DFT results

Formula	Space group	System	Method	Remark	Result
CsKNa2Te2	P-3m1	-	mBEEF	-	computed band gap E_g 2.87 eV
In7GaAs4Sb4	Pm	Se substituting for As (site 4 of 4), 1 in 8	LDA	doubtful: it includes the strain energy of another functional's geometry	substitutional energy -0.38 eV
Pb3S2Se	Cm	neutral Pb vacancy (site 4 of 6), 36-atom cell, from the pure elements	PBEsol	-	energy of formation 1.43 eV
NbPd7	I4/mmm	(100)-oriented surface, 5.9 Å film	r2SCAN	-	mean NN distance 2.695 Å; separation of the film's two opposite outermost atomic planes 4.021 Å; shortest interatomic distance 2.628 Å
CoSi4	P3121	Ni substituting for Co, 1 in 6	vdW-DF-cx	doubtful: it includes the strain energy of another functional's geometry	substitutional energy 0.63 eV
IrCo5	P-62m	-	HSE06	-	computed band gap E_g 0.00 eV
CaZn2GaAl	I-4m2	(100)-oriented surface, 8.1 Å film	HSE06	doubtful	workfunction 3.86 eV
HfZr2S2Te2Se2	Cm	-	r2SCAN	doubtful: it includes the strain energy of another functional's geometry	ΔE_f -1.47 eV per atom